First-principles data

r2SCAN+rVV10 predicts that rhombohedral Cs3Er2Br9 (R-3c, no. 167) (remark: 4f levels left out) has an energy above the convex hull of 0.0 meV atom⁻¹ and a theoretical density of 4.85 g cm⁻³.
DFT (r2SCAN) predicts that tetragonal Ta4CuGe (I422, no. 97) has an rms Fermi velocity √⟨v_F²⟩ of 0.39 ×10⁶ m/s, an Allen–Dynes logarithmically averaged phonon energy of 14 meV, an Allen–Dynes root-mean-square phonon frequency ω_2 of 16 meV, a λ⟨ω²⟩ of 110 meV², a λ-weighted median phonon energy of 14 meV and an energy of the highest-frequency phonon mode of 35 meV.